DFT results

formula & system & method & remark & result \\
\hline
hydroxylated monoclinic HfO2(-111), with 2.3 terminal OH and 2.3 bridging OH per nm² & reaction C4H9S* + H* → BuSH at a full inhibitor layer of butanethiol (bound by BuSH + OH* → C4H9S* + H2O; 3.8 per nm²), 1.31 nm² cell & r2SCAN+rVV10 & this method missed its lab check on layers' densities and losses; the saddle may be that of another motion & ΔE‡ 0.88 eV \\
clean TiN(100) surface & reaction [C7H8N]* + MoCl5 → Cl* + [C7H8N]MoCl4 at a full inhibitor layer of p-toluidine (bound by toluidine → C7H8N* + ½ H2; 5.6 per nm²), 1.78 nm² supercell & r2SCAN+rVV10 & not checked against measurements; from a constrained structure, not a true saddle; the adsorbed precursor is ionized, so this holds only at about one per cell & transition-state energy relative to the adsorbed state 8.02 eV \\
OCH₃-covered SiO₂(101) in the α-cristobalite phase with an areal density of 4.9 OCH₃/nm² & reaction OMe* + HfCl4 → Cl* + HfCl3(OMe), 1.63 nm² supercell & HSE06-D3(BJ)//r2SCAN+rVV10 & r2SCAN+rVV10 missed its lab check on barriers & transition-state energy relative to the adsorbed state 1.40 eV; saddle-point energy relative to the isolated reactants 0.35 eV \\
NH₂/NH-terminated amorphous Si₃N₄ (4.3 NH₂/nm², 4.3 NH/nm²) & reaction N-H* + Ir(MeCp)(chd) → N-Ir(MeCp)(chd·H)* (Ir(MeCp)(chd) = (1,3-cyclohexadiene)(methylcyclopentadienyl)iridium), 1.16 nm² supercell & rev-vdW-DF2//r2SCAN+rVV10 & r2SCAN+rVV10 missed its lab check on barriers; its edge-sharing tetrahedra may be unusually reactive; one patch of a glass that a learned potential made; the saddle may be that of another motion; the slab has a lower form & transition-state energy relative to the adsorbed state 1.99 eV; saddle-point energy relative to the isolated reactants 1.18 eV \\